Compound	Symmetry	Functional	Result
TiPd6Tl	P4/mmm	r²SCAN	average atomic basin volume of titanium from Bader analysis 9.5 Å3; average atomic basin volume of palladium from Bader analysis 16.4 Å3; average atomic basin volume of thallium from Bader analysis 17.4 Å3
BaAu2ZnAl	I-4m2	r²SCAN	average atomic basin volume of barium from Bader analysis 26.1 Å3; average atomic basin volume of gold from Bader analysis 31.3 Å3; average atomic basin volume of zinc from Bader analysis 15.7 Å3; average atomic basin volume of aluminum from Bader analysis 10.9 Å3
TiO(IO3)2	Cmc21	r2SCAN+rVV10	average atomic basin volume of titanium from Bader analysis 6.9 Å3; average atomic basin volume of iodine from Bader analysis 15.2 Å3; average atomic basin volume of oxygen from Bader analysis 15.1 Å3
YCu3Te3	R-3	r²SCAN	average atomic basin volume of yttrium from Bader analysis 16.2 Å3; average atomic basin volume of copper from Bader analysis 15.4 Å3; average atomic basin volume of tellurium from Bader analysis 34.9 Å3
NaUGeO5	C2/c	r2SCAN+U	average atomic basin volume of sodium from Bader analysis 9.6 Å3; average atomic basin volume of uranium from Bader analysis 15.4 Å3; average atomic basin volume of germanium from Bader analysis 8.1 Å3; average atomic basin volume of oxygen from Bader analysis 17.0 Å3
Gd3ONS2	C2/m	r²SCAN	average atomic basin volume of gadolinium from Bader analysis 16.4 Å3; average atomic basin volume of oxygen from Bader analysis 13.9 Å3; average atomic basin volume of nitrogen from Bader analysis 17.8 Å3; average atomic basin volume of sulfur from Bader analysis 29.8 Å3
Ag5PTe2Se4	Amm2	r2SCAN+rVV10	average atomic basin volume of silver from Bader analysis 21.4 Å3; average atomic basin volume of phosphorus from Bader analysis 15.5 Å3; average atomic basin volume of tellurium from Bader analysis 31.4 Å3; average atomic basin volume of selenium from Bader analysis 27.3 Å3
CuAlSeS	Cc	r²SCAN	average atomic basin volume of copper from Bader analysis 14.5 Å3; average atomic basin volume of aluminum from Bader analysis 5.8 Å3; average atomic basin volume of selenium from Bader analysis 31.6 Å3; average atomic basin volume of sulfur from Bader analysis 27.7 Å3